Calculated properties

Formula, Symmetry, Case, Method, Remark, Result
Ni₃Co₂, I4/mmm, "(110) slab, 5.2 Å film", HSEsol, "doubtful: the run may have ended in a false, metastable or unconverged electronic or spin state", net magnetic moment μ 1.33 μB per atom
AgPt₄, I4/m, "(101) slab, 9.9 Å film", vdW-DF3-opt2, -, E_vac − EF 5.45 eV
Hf₅CN₄, I4/mmm, "neutral nitrogen-site vacancy (V_N) (site 1 of 2), 50-atom cell", r2SCAN, -, mean outward relaxation of the nearest neighbours around the defect 0.036 Å; maximum host-atom displacement Δr_max 0.062 Å
Co₂La₂Ge₂N, C2/m, -, SevenNet-0 (machine-learned potential), -, lowest zone-centre optic mode frequency (negative when imaginary) 62.26 1/cm
PdLa₂As₂, P6₃/mmc, "nickel at the palladium position (Ni_Pd), 1 in 6", HISS, -, electronic density of states near the Fermi level (within about 0.4 eV) 0.133 states/eV per atom
ordered Ta₀.₂₅Nb₀.₇₅As₀.₂₅P₀.₇₅, Cm, "neutral arsenic-on-niobium antisite (As_Nb) (site 1 of 6), 32-atom cell, from the pure elements", PBEsol, -, E_f 4.52 eV
Sn₆Ru₄Gd, I4̄2m, "(100) slab, 10.2 Å film", HSE06, -, E_vac − EF 4.21 eV
Sn₇Ni₃, Im3̄m, "neutral tin-site vacancy (V_Sn) (7-fold site), 40-atom cell", r2SCAN+rVV10, doubtful, electronic density of states near the Fermi level (within about 0.4 eV) 0.524 states/eV per atom
GaInNAs, Pmm2, -, r2SCAN, -, lattice parameter along the a axis 3.622 Å; lattice parameter b 3.834 Å; unit-cell edge length c 5.395 Å
Zn₅HgSe₆, P1, "aluminum at the zinc position (Al_Zn) (site 1 of 5), 1 in 20", PBEsol, -, calculated width of the largest electronic gap close to EF 0.579 eV; calculated occupied-unoccupied gap 0.000 eV
Al₃TiSc₄, P4/mmm, -, r2SCAN, -, electronic density of states near the Fermi level (within about 0.4 eV) 0.520 states/eV per atom; spin polarisation near the Fermi level 0.18 %; maximum atom-resolved spin moment 1.629 μ_B
CuSr₂O₃, Immm, "platinum at the copper position (Pt_Cu), 1 in 5", optPBE-vdW, doubtful: it includes the strain energy of another functional's geometry, substitution energy E_sub 0.16 eV
Ni₃Te₂Se₄, C2/m, "(110) slab, 10.8 Å film", LDA, -, electronic density of states near the Fermi level (within about 0.2 eV) 0.692 states/eV per atom
MoNbTa₂Se₈, Imm2, "neutral selenium-site vacancy (V_Se) (site 4 of 4), 24-atom cell", rVV10, -, electronic density of states near the Fermi level (within about 0.4 eV) 0.538 states/eV per atom
CdSc₂, Fmmm, -, r2SCAN, -, electronic density of states near the Fermi level (within about 0.4 eV) 1.187 states/eV per atom
CdTlCl₃, Imma, -, AM05, -, calculated width of the largest electronic gap close to EF 2.231 eV; calculated occupied-unoccupied gap 2.231 eV